monoclinic BF₂ (P2₁/c, no. 14) was studied in HSE06+D3, where its lowest optical phonon at the zone centre (negative if imaginary) equals 45.62 cm⁻¹.

trigonal ordered Mg₀.₂₅Hg₀.₇₅S (P3m1, no. 156) (+6.75% [11̄00]/[0001] shear strain) was studied in DFT-PBEsol, where its lowest optical phonon at the zone centre (negative if imaginary) equals 22.02 cm⁻¹.

Within DFT-r2SCAN, Ba2MgF6 (I4/mmm) is found to have a lowest optical phonon at the zone centre (negative if imaginary) of 81.21 cm⁻¹, a mean electronic relative permittivity of 2.402, a long-wavelength refractive index (mean over directions) of 1.550 and a birefringence (extraordinary less ordinary index) of -0.010.

RhIn2 (I4/mcm) was studied in DFT-r2SCAN (remark: doubtful), where its lowest optical phonon at the zone centre (negative if imaginary) equals 82.43 cm⁻¹.

rhombohedral SnZnF₆ (R3̄, no. 148) was studied in PET-OMat-S (machine-learned potential), where its lowest optical phonon at the zone centre (negative if imaginary) equals 95.36 cm⁻¹.

trigonal VWTiC₃ (P3m1, no. 156) was studied in SevenNet-l3i5 (machine-learned potential), where its lowest optical phonon at the zone centre (negative if imaginary) equals 102.3 cm⁻¹.

Within PET-OMat-S (machine-learned potential), tetragonal Sn₇Pd₅ (I4mm, no. 107) ([100] axis strained uniaxially by -4.5%) is found to have a lowest optical phonon at the zone centre (negative if imaginary) of 50.82 cm⁻¹.

monoclinic Cd₂SnRb₂Te₄ (C2/m, no. 12) (using the Rb₂SnZn₂Te₄ cell parameters) was studied in DFT-r2SCAN, where its lowest optical phonon at the zone centre (negative if imaginary) equals 37.00 cm⁻¹.

Within DFT-r2SCAN, rhombohedral TiZnF₆ (R3̄, no. 148) is found to have a lowest optical phonon at the zone centre (negative if imaginary) of 102.3 cm⁻¹, a mean electronic relative permittivity of 2.543, a long-wavelength refractive index (mean over directions) of 1.595 and a birefringence (extraordinary less ordinary index) of 0.015.

Within PET-MAD-S 1.6 (machine-learned potential), trigonal ZnMg₅Te₆ (P3̄1m, no. 162) is found to have a lowest optical phonon at the zone centre (negative if imaginary) of 48.64 cm⁻¹.

Within r²SCAN+D3(BJ), SbClBr2 (P1) is found to have a lowest optical phonon at the zone centre (negative if imaginary) of 44.28 cm⁻¹.

Within MACE-MPA-0 (machine-learned potential), tetragonal AlCuSrSi₂ (I4̄m2, no. 119) is found to have a lowest optical phonon at the zone centre (negative if imaginary) of 54.40 cm⁻¹.